Computed values

Within optB88-vdW//r2SCAN+rVV10, the reaction [C6H5O]* + MoO2Cl2 → Cl* + [C6H5O]MoO2Cl* at a full inhibitor layer of phenol (bound by phenol → C6H5O* + ½ H2; 2.6 per nm²) on bare Mo(110) (1.54 nm² cell) (remark: not checked against measurements; the top may be a constrained point on the way into the layer) is found to have a transition-state energy (relative to the separated reactants) of 0.30 eV.
Within r2SCAN, cubic zinc-blende GaN with 8.33% of the cations substituted by Ca and 8.33% by Ti (cell and ions relaxed to zero stress, single Ga40Ca4Ti4N48 SQS cell) (remark: not checked against measurements) is found to have an energy relative to the wurtzite phase of 14.8 meV per formula unit.
An O atom (bonded to 2 In and 2 Zn; 3.07 Å from the defect) at interstitial H (charge -1; as H on metal; nearest metals In at 1.8 Å, In at 2.2 Å, Zn at 2.4 Å, In at 2.5 Å and In at 3.1 Å) in amorphous mixed oxide of indium, gallium and zinc in the atomic proportions 4:2:3 was studied in HSE06 on r2SCAN geometries (remark: such values missed their lab check; a learned potential made the glass; usually not the lowest form at this charge), where its quadrupole coupling C_Q of ¹⁷O equals 3.17 MHz.
The reaction Mo(CO)6 → Mo(CO)5* + CO* at a full inhibitor layer of trichloro(propyl)silane (bound by Si(nPr)Cl3 → SiC3H7* + 3 Cl*; 1.3 per nm²), less one molecule per cell, on bare W(110) (1.48 nm² cell, gas at 10 Pa) was studied in transition-state theory on optB88-vdW//r2SCAN+rVV10 (remark: not checked against measurements; from a constrained structure, not a true saddle; with estimated vibrations), where its log10 of the reverse rate constant in s⁻¹ (250 °C) equals 12.6 and its log10 of the reaction probability per collision (250 °C) equals 0.0.